First-principles data

α-cristobalite SiO2(101) with 4.9 Si-CH3 per nm², surface O atom (bonded to 2 Si, and to Al of the adsorbate; 1.5 Å below the adsorbate-free surface's top heavy atom) beside intact adsorbed AlMe2Cl, coverage 0.61 per nm² by r2SCAN on r2SCAN+rVV10 geometries => ground-state Bader charge of O -1.67 e, Bader charge of O with the core hole (hole charge included) -0.96 e
amorphous InGaZnO4 (cooled at 270 K/ps), O atom (neighbours Zn at 1.87 Å (which has 3 O), Ga at 1.94 Å (5 O), In at 2.18 Å (6 O), Ga at 2.20 Å (5 O); 2.79 Å from the defect) at an O vacancy (charge +2; the missing O was bonded to 1 Ga and 2 Zn; nearest metals Zn at 2.2 Å, Zn at 2.4 Å, Ga at 2.5 Å, Ga at 2.7 Å and Ga at 2.7 Å) by r2SCAN ΔSCF (remark: not checked against measurements; a learned potential made the glass; includes a lasting rearrangement of the glass; without the cell's charged background, about 0.2 eV higher per unit of positive charge) => XPS chemical shift ΔEb of the O 1s level relative to its mean in the defect-free film 0.49 eV
pristine Ru(0001), (1-ethyl-1,4-cyclohexadiene)(ethylbenzene)ruthenium adsorbed on a full inhibitor layer of acetic acid (bound by AcOH → C2H3O2* + ½ H2; 7.6 per nm²), less one molecule per cell,, 1.57 nm² cell, gas at 10 Pa by transition-state theory on optB88-vdW//r2SCAN+rVV10 (remark: not checked against measurements; with estimated vibrations) => log10 of the fractional coverage of physisorbed or chemisorbed intact molecules in equilibrium with the gas at 250 °C, not counting reactions -8.4
isolated Si adatom on C40-phase TaSi₂(112̄0) with mixed Si/Ta termination, ideal cut, lowest-energy termination by r2SCAN + transition-state theory with r2SCAN vibrations (remark: this method missed its lab check on pure metals' adatoms; this ideal face wouldn't be stable in equilibrium) => log10[Dd (cm²/s)] along [001] at T = 300 °C -14.1
OH-terminated amorphous HfO₂ (6.7 OH nm⁻²), reaction O-H* + HfI4 → O-HfI3* + HI at a full inhibitor layer of acetylacetone (enol) (bound by Hacac + OH* → C5H7O2* + H2O; 3.3 per nm²), less one molecule per cell,, 1.19 nm² cell, gas at 10 Pa by transition-state theory on rev-vdW-DF2//r2SCAN+rVV10 (remark: not checked against measurements; an unconfirmed saddle; one patch of a glass that a learned potential made; the separated products may be too high; with estimated vibrations) => lg(r_net / s⁻¹) per site, competing pathways excluded, T = 150 °C -3.2, lg(r_net / s⁻¹) per site, competing pathways excluded, T = 250 °C -3.0, lg(r_net / s⁻¹) per site, competing pathways excluded, T = 350 °C -2.7
amorphous MoO3 with 4.1 OH per nm² (a model of molybdenum's native oxide), carrying the product of O-H* + MoO2Cl2 → O-MoO2Cl* + HCl, reaction MoO2Cl* + H2 → (MoO2Cl·H2)* (with its H-H bond parted), 1.46 nm² cell, gas at 10 Pa by transition-state theory on r2SCAN+rVV10 (remark: not checked against measurements; a structure isn't fully relaxed; one patch of a glass that a learned potential made; the path was followed in a higher electronic state; the precursor's own reaction is doubtful; with estimated vibrations) => log10 of the frequency factor for reaction of the adsorbed molecule in s⁻¹ at 250 °C 9.1, decadic logarithm of the rate coefficient in s⁻¹ for reaction out of the adsorbed state at 250 °C -6.6
beta-Ga₂O₃, nitrogen interstitial defect, net spin 1 μB at charge 0 and 0 μB at charge -1, in a metastable form at charge -1 by HISS (remark: such barriers missed their lab check, and real ones can be far lower) => classical barrier for electron capture at charge state 0 (configuration-coordinate diagram) 0.06 eV, Marcus electron-capture barrier, q = 0 0.05 eV
splitting of a free WH₃ molecule into neutral WH₂ and H fragments by PBE0-D3(BJ)//ωB97X-D3(BJ) (remark: not checked against measurements) => bond cleavage energy at 0 K 2.79 eV